{"formula": "ZrMoS4", "sg": "P-6m2", "case": "Bi substituting for Mo, 1 in 4", "xc": "DFT (LDA)", "remark": "doubtful: it includes the strain energy of another functional's geometry", "energy of substitution [eV]": 4.0}
{"formula": "Ta2NbN3", "sg": "P3", "case": "Hf substituting for Nb (3-fold site), 1 in 6", "xc": "MACE-MPA-0 (machine-learned potential)", "energy of substitution [eV]": -1.1}